formula  symmetry  system  theory  remark  result
PbMg₄TeS₂Se₂  Cm  -  DFT-r2SCAN  -  formation energy per atom -1.24 eV/atom
InAl4As4P  R3m  -  DFT-r2SCAN  -  frequency of the lowest Γ-point optical mode (negative values denote imaginary frequencies) 43.21 cm-1; directionally averaged lattice thermal conductivity κ_L at 300 K 24.41 W m⁻¹ K⁻¹; κ_L perpendicular to c at 300 K 31.30 W m⁻¹ K⁻¹; average lattice thermal conductivity of the isotopically pure crystal at 300 K 24.43 W m⁻¹ K⁻¹
CO2  Pnma  -  rVV10  -  frequency of the lowest Γ-point optical mode (negative values denote imaginary frequencies) 46.58 cm-1
Nb₃Rh  Pm-3n  -  optPBE-vdW  -  density of states within about 0.4 eV of the Fermi energy 0.964 states/eV per atom
Ga₃TeSe₂  Cm  (001) biaxial strain, ε = +0.5%  r2SCAN+D3(BJ)  -  volume per atom 26.9 Å³/atom
ZrCuNi₃Ga  R3m  -  DFT (LDA)  doubtful: it includes the strain energy of another functional's geometry  formation energy per atom -0.40 eV/atom
YNbO₄  P2/c  ε_[100] = +2.4%, uniaxial  DFT-r2SCAN  -  frequency of the lowest Γ-point optical mode (negative values denote imaginary frequencies) 143.6 cm-1
ordered AgAlS₁.₅Te₀.₅  C2  -  r2SCAN0  -  theoretical band-gap energy 3.63 eV
W₅Ag  Cmmm  (001) biaxial strain, ε = -1%  DFT-PBEsol  -  frequency of the lowest Γ-point optical mode (negative values denote imaginary frequencies) 58.92 cm-1
TaSiP  P4/nmm  on the lattice of TaSiAs  DFT-r2SCAN  -  density of states within about 0.2 eV of the Fermi energy 0.237 states/eV per atom; unscreened plasma energy averaged over polarisation directions 2.523 eV; in-plane Drude plasma frequency 2.569 eV; c-axis Drude plasma frequency 2.427 eV; ρ_0λ averaged over transport directions 33.53 10⁻¹⁶ Ω m²; in-plane ρλ product 31.40 10⁻¹⁶ Ω m²
Ba₂MgCa  Imm2  -  DFT-PBEsol  -  cell length a 6.124 Å; lattice constant b 6.118 Å; cell parameter along the c axis 8.609 Å; ρ 3.491 g/cm³; average distance from each atom to its closest neighbor 3.739 Å; Mg–neighbour distance averaged over the 8 closest atoms 3.741 Å
In2Ga2AsSbP2  Pm  -  HISS  -  volume per atom 25.1 Å³/atom
Zn₂PBr  I-42d  ε_[001] = -1%, uniaxial  TASK  -  theoretical band-gap energy 3.49 eV
HfTiWCu  Imm2  -  DFT-PBEsol  -  volume per atom 15.9 Å³/atom
ScAl₂N₃  Cmc2₁  -  DFT (LDA)  doubtful: it includes the strain energy of another functional's geometry  formation energy per atom -1.98 eV/atom
AuInPd₂  P4/mmm  -  DFT-HSE06  without LO-TO splitting  top zone-centre optical mode 165 cm-1